{"formula": "rhombohedral CrMn2O6Ta", "sg": "R3", "xc": "r²SCAN", "average spin moment per Cr atom including induced moments [μ_B]": 2.93}
{"formula": "double perovskite O6ReScSr2", "xc": "HSE", "calculated smallest direct band-gap energy Eg,dir [eV]": 1.34}